Computed values

tetragonal HfMoSb (I4/mmm) was studied in r²SCAN-L, where its density of states within about 0.4 eV of the Fermi energy equals 0.323 states/eV per atom. Within GGA-PBEsol, Co replacing Ru (CoRu) in L12 NbRu₃ (4.17% Co) is found to have a density of states within about 0.4 eV of the Fermi energy of 1.093 states/eV per atom.